First-principles data

Crystal & Symmetry & Case & Method & Work function [eV] \\
\hline
Rh$_2$NiSe$_4$ & C2/m & (100)-oriented surface, top layer a half layer of Ni, then 2 Se & r²SCAN & 4.7 \\
TaMn$_2$S$_6$ & C2/m & (20$\bar{3}$)-oriented surface, top layer S, then S, TaS (out of TaS$_2$), MnS (out of MnS$_2$) and MnS$_2$ & r2SCAN+rVV10 & 5.5 \\
PdSr$_2$ & Pnma & (001)-oriented surface, top layer Sr, then Pd, Sr and Sr & r²SCAN & 2.5 \\
SrC18 & P-62m & (0001) surface, ending in half a plane of Sr over 6 C & r2SCAN+rVV10 & 3.0 \\
InAu$_2$Y$_2$ & P4/mbm & (201)-oriented surface, top layer Au, then Y & r²SCAN & 3.5 \\
Ca3Zn4Si4 & Immm & (001) surface, ending in Zn over Si & r²SCAN & 3.7 \\
cubic quadruple perovskite Mn$_7$BiO$_{12}$ & - & (100)-oriented surface, top layer 2 O, then 2 O and 4 Mn & r²SCAN & 5.4 \\
Al$_2$Pd$_3$Mg & P4/mmm & (103)-oriented surface, top layer Pd, then MgPdAl$_2$ & r²SCAN & 4.6 \\
tetragonal Sn$_3$Ru$_2$ & - & (102)-oriented surface, top layer a half layer of Sn, then Sn and Sn & r²SCAN & 4.4 \\
AlTh$_2$H$_4$ & I4/mcm & (101)-oriented surface, top layer Th, then H & r²SCAN & 3.0 \\
TlTi$_2$C MAX phase & - & (10$\bar{1}$1)-oriented surface, top layer Tl, then Ti and C & r²SCAN & 4.0 \\
Heusler AlVCo$_2$ & - & (111)-oriented surface, top layer a half layer of Al, then Co & r²SCAN & 4.5 \\